Simulation summary

ordered MgSi0.5Ge0.5As2 [No. 82] | mBJ+SOC | hole mass (harmonic mean over directions): 0.296 m_e
AlP [No. 36] | PBEsol | shear modulus (Hill average): 44.31 GPa | Young's modulus (Hill average): 113.6 GPa | highest zone-centre vibration of the computed cell: 434.2 cm⁻¹ | Poisson's ratio (Hill average): 0.282 | longitudinal speed of sound in a polycrystal: 7.872 km/s | transverse speed of sound in a polycrystal: 4.338 km/s
KICl [No. 1] | PBEsol+D3(BJ) (remark: doubtful: it includes the strain energy of another functional's geometry) | energy of mixing from KCl2 and KI2 in the C2/m structure: -15.18 meV/atom
Au3Ba2 [No. 166] | MACE-MPA-0 (machine-learned potential) (remark: without LO-TO splitting) | top optical phonon: 104 cm-1
Sn2PtAuPd [No. 156] | r2SCAN+rVV10 | calculated band gap: 0.00 eV
In3GaNAs3 [Amm2] | HSE06 | energy of formation: -0.02 eV/atom
Nb2IrCo3 [R-3m] | PBEsol | volume: 13.1 Å³/atom
B2 InRh, -3% equibiaxial strain in (001), other strain components zero | HSE06 | lowest optical phonon at the zone centre (negative if imaginary): 200.8 cm⁻¹
ordered MgS0.5Se0.5 [No. 156] | PET-OMat-S (machine-learned potential) | volume: 25.0 Å³/atom
NiAs-type BaO [P63/mmc] | WC | volume: 20.2 Å³/atom
ordered ZnS0.2Te0.8 [No. 119] | PBEsol (remark: doubtful) | mean electronic relative permittivity: 8.646 | mean lattice thermal conductivity at 300 K: 9.480 W/(m K) | lattice thermal conductivity across the c axis at 300 K: 10.75 W/(m K) | mean lattice thermal conductivity at 300 K with a single isotope of each element: 9.780 W/(m K) | long-wavelength refractive index (mean over directions): 2.940
NiIrMo2 [No. 47] | HSE06 | volume: 13.7 Å³/atom